RuSi (space group Pm-3m), under a constant hydrostatic tension of 2 GPa, in shear on (110) along [001], other stresses relaxed, stress and strain counted from the hydrostatic state by GGA-PBEsol (remark: not checked against measurements; in r2SCAN an instability sets in before the peak) → ideal shear strength (ISS) taken as the first peak in true stress 16.5 GPa, engineering shear strain at peak shear stress 28 %
ScN (space group Fm-3m), in shear on (110) along [1-10], other stresses relaxed by r²SCAN (remark: this method missed its lab check; in r2SCAN an instability sets in before the peak) → ideal shear strength (ISS) taken as the first peak in true stress 23.1 GPa, ratio of ideal shear strength to shear modulus 0.152
Pd2Si (space group P-62m), Fe2P-type structure, in shear on (11-20) along [0001], other stresses relaxed by RPBE (remark: the same calculation in r2SCAN missed its lab check) → ideal shear strength (ISS) taken as the first peak in true stress 10.8 GPa